compound	space group	method	total magnetic moment per atom [μB/atom]
orthorhombic Rb5TlO4	#36	DFT (r2SCAN)	0.00
TaON	Pnma	DFT (r2SCAN)	0.00
tetragonal BaWO4 (barium tungstate)	#141	hybrid DFT (HSE06)	0.00
tetragonal AgBa2AsO6	#87	DFT (r2SCAN)	0.00